LDA run on Zn2SSe [P3m1, #156], (11-20)-oriented surface, 7.8 Å thick film (remark: doubtful: it includes the strain energy of another functional's geometry) finished: surface energy = 0.50 J m-2
PET-OMat-S (machine-learned potential) run on Fe2SbAsS2 [P-1], (010) surface, 10.8 Å film finished: surface energy = 0.93 J m-2
LDA run on VLi2O2F [C2/m, #12], (100)-oriented surface, 8.8 Å thick film (remark: doubtful: it includes the strain energy of another functional's geometry) finished: surface energy = 2.22 J m-2
PBE run on Ni2Pd3PtSi3 [Amm2, #38], (010)-oriented surface, 10.6 Å thick film (remark: doubtful: it includes the strain energy of another functional's geometry) finished: surface energy = 1.95 J m-2
PBEsol run on Al2NP [P3m1, #156], (11-20)-oriented surface, 6.9 Å thick film finished: surface energy = 0.48 J m-2
PBEsol run on Al5PAs4 [I-4m2], (100) surface, 8.0 Å film finished: surface energy = 0.83 J m-2
LDA run on orthorhombic tridymite (SiO2) [C222_1, #20], (110)-oriented surface, 13.2 Å thick film (remark: doubtful: it includes the strain energy of another functional's geometry) finished: surface energy = 1.94 J m-2; vs measured: SiO2 (amorphous, fused silica): mean surface energy = 0.3 J/m² (approximate, solid-vapour)
LDA run on wurtzite InSb, (10-10)-oriented surface, 3.9 Å thick film finished: surface energy = 0.42 J m-2